First-principles data

Formula & Space group & Theory & Result \\
\hline
SrMgZnSn2 & I-4m2 & DFT-r2SCAN & resistivity–mean free path product along the worst axis 42.3 ×10⁻¹⁶ Ω m² \\
BiCu$_5$La$_{12}$ & Immm & DFT-r2SCAN & resistivity–mean free path product along the worst axis 37.5 ×10⁻¹⁶ Ω m² \\
P$_7$Rh$_{12}$Y$_2$ & P$\bar{3}$ & DFT-r2SCAN & resistivity–mean free path product along the worst axis 34.1 ×10⁻¹⁶ Ω m² \\
Ag14AlSi & Amm2 & DFT-r2SCAN & resistivity–mean free path product along the worst axis 15.9 ×10⁻¹⁶ Ω m² \\
Ba3Si2N4 & Imma & DFT-r2SCAN & resistivity–mean free path product along the worst axis 242 ×10⁻¹⁶ Ω m² \\
AlNi$_2$Pd$_8$ & C2/m & DFT-r2SCAN & resistivity–mean free path product along the worst axis 14.3 ×10⁻¹⁶ Ω m²; charge-current spin polarization P$_j$ 40 % \\
Bi$_3$OTe$_3$ & P6$_3$/m & r²SCAN+rVV10 & resistivity–mean free path product along the worst axis 843 ×10⁻¹⁶ Ω m² \\
Au$_2$Ca$_2$Sn & Immm & DFT-r2SCAN & resistivity–mean free path product along the worst axis 63.1 ×10⁻¹⁶ Ω m² \\
Al$_9$Cu$_3$Y$_2$ & C2/c & DFT-r2SCAN & resistivity–mean free path product along the worst axis 33.0 ×10⁻¹⁶ Ω m² \\
CuPdSe3 & P21/m & DFT-r2SCAN & resistivity–mean free path product along the worst axis 82.6 ×10⁻¹⁶ Ω m² \\
Nb$_3$Ni$_2$Ta & Fmm2 & DFT-r2SCAN & resistivity–mean free path product along the worst axis 12.1 ×10⁻¹⁶ Ω m² \\
ScCo3P2 & C2/m & DFT-r2SCAN & resistivity–mean free path product along the worst axis 82.5 ×10⁻¹⁶ Ω m²; charge-current spin polarization P$_j$ -7 % \\
AuRuY$_2$ & P4/mmm & DFT-r2SCAN & resistivity–mean free path product along the worst axis 13.5 ×10⁻¹⁶ Ω m² \\
MgHf3Pd4 & P4/mmm & DFT-r2SCAN & resistivity–mean free path product along the worst axis 9.67 ×10⁻¹⁶ Ω m² \\
AlNTi$_2$ & R3m & DFT-r2SCAN & resistivity–mean free path product along the worst axis 19.3 ×10⁻¹⁶ Ω m² \\
NbNiB2 & Pnma & DFT-r2SCAN & resistivity–mean free path product along the worst axis 48.2 ×10⁻¹⁶ Ω m² \\
CoNbP & Pnma & DFT-r2SCAN & resistivity–mean free path product along the worst axis 25.8 ×10⁻¹⁶ Ω m²; charge-current spin polarization P$_j$ 41 % \\
Ga$_2$HfIr$_3$ & P4/mmm & DFT-r2SCAN & resistivity–mean free path product along the worst axis 15.8 ×10⁻¹⁶ Ω m² \\
Sr2RhAuIn4 & Amm2 & DFT-r2SCAN & resistivity–mean free path product along the worst axis 27.1 ×10⁻¹⁶ Ω m² \\
Nb$_4$InGeC$_2$ & P$\bar{6}$m2, No. 187 & DFT-r2SCAN & resistivity–mean free path product along the worst axis 34.1 ×10⁻¹⁶ Ω m² \\
HfIn$_2$Pt$_4$Sc & P$\bar{6}$m2 & DFT-r2SCAN & resistivity–mean free path product along the worst axis 21.2 ×10⁻¹⁶ Ω m² \\
Zr4Sn2CN & P-3m1 & DFT-r2SCAN & resistivity–mean free path product along the worst axis 37.9 ×10⁻¹⁶ Ω m² \\
B$_4$Co$_{19}$Si$_8$ & C2 & DFT-r2SCAN & resistivity–mean free path product along the worst axis 55.9 ×10⁻¹⁶ Ω m²; charge-current spin polarization P$_j$ 65 % \\
CoFeMnS$_4$ & P4$_1$22 & DFT-r2SCAN & resistivity–mean free path product along the worst axis 39.0 ×10⁻¹⁶ Ω m²; charge-current spin polarization P$_j$ 68 % \\